First-principles data

quartz (SiO2) (P3221, trigonal), N replacing O, substitution level 1/18 / DFT (r2SCAN) (remark: doubtful: it includes the strain energy of another functional's geometry) / substitution energy 5.22 eV
Ge3N4 (I-43d), Sb substituting for Ge, 1 in 12 / DFT (r2SCAN) (remark: doubtful: it includes the strain energy of another functional's geometry) / substitution energy 3.41 eV
zinc-blende SiGe (F-43m), As substituting for Ge, 1 in 16 / PET-OMat-S (machine-learned potential) / substitution energy 0.22 eV
fluorite-type PtAl2 (Fm-3m), Pb substituting for Al, 1 in 16 / PET-OMat-S (machine-learned potential) / substitution energy 1.89 eV
FeCu2GeS4 (Fmm2, orthorhombic), In replacing Fe, substitution level 1/4 / rSCAN (remark: doubtful: it includes the strain energy of another functional's geometry) / substitution energy 0.54 eV
ZrW3S8 (P-6m2, hexagonal), Bi replacing S (site 1 of 4), substitution level 1/24 / optB88-vdW (remark: doubtful: it includes the strain energy of another functional's geometry) / substitution energy 3.22 eV
ordered LaGa0.5Al0.5O3 (R-3, rhombohedral), Hg replacing Ga, substitution level 1/4 / DFT (PBE) / substitution energy 6.55 eV
CuPt-type In0.5Ga0.5As, S replacing As (next to 1 Ga and 3 In), substitution level 1/14 / DFT (PBE) (remark: doubtful: it includes the strain energy of another functional's geometry) / substitution energy -0.66 eV
MgCl2 (P42/mnm, tetragonal), Te replacing Cl, -1% biaxial strain in the (001) plane, 1/16 doping / DFT (r2SCAN) (remark: doubtful: it includes the strain energy of another functional's geometry) / substitution energy 3.76 eV
TiSeTe, I replacing Te in a sheet, substitution level 1/12 / DFT (PBE) / substitution energy -0.25 eV
InSc2Y2N5 (R3m, rhombohedral), Sn replacing In, substitution level 1/4 / DFT (PBEsol) (remark: doubtful) / substitution energy -0.04 eV
Al2InP3 (P3m1, trigonal), Sn replacing Al (site 1 of 2), substitution level 1/8 / DFT (r2SCAN) / substitution energy 2.23 eV
GeSi2C2Sn (P3m1), B substituting for C (next to 4 Si), 1 in 8 / DFT (r2SCAN) / substitution energy -0.79 eV
ordered Hf0.25Zr0.75O2 (P-4m2, tetragonal), Y replacing Zr (site 2 of 2), substitution level 1/12 / DFT (PBE) / substitution energy 2.18 eV
ordered KAg4Te1.5Se1.5 (Pmm2, orthorhombic), Ba replacing K (19-fold site), substitution level 1/4 / WC (remark: doubtful: it includes the strain energy of another functional's geometry) / substitution energy -2.12 eV
Ga2SbBi (I-42d, tetragonal), Te replacing Bi, substitution level 1/8 / r²SCAN+D4 (remark: doubtful: it includes the strain energy of another functional's geometry) / substitution energy -0.24 eV